Computed values

Q: What does r²SCAN+rVV10 give for electron self-trapping in Ba<sub>2</sub>Ge<sub>2</sub>Te<sub>5</sub> in Pna2<sub>1</sub> (remark: no self-trapped carrier was found)?
A: The trapping energy is 0.00 eV.